Calculated properties

LDA predicts that rhombohedral Sn$_{4}$P$_{7}$N (R3) (remark: doubtful: it includes the strain energy of another functional's geometry) has a ΔE$_{mix}$ vs. Pa-3 SnN$_{2}$ and Pa-3 SnP$_{2}$ of 54.29 meV atom⁻¹.